Simulation summary

HSE06 run on nitrided SiO₂/4H-SiC(112̄0), added C atom (bonded to 4 C at 1.65 to 1.67 Å; 6.8 Å into the 4H-SiC from the interface) at C on Si's site (charge 0; 6.8 Å into the 4H-SiC from the interface) in a stack (remark: one small model of the interface) finished: intrinsic-atomic-orbital (IAO) charge of C (ground state) = 0.10 e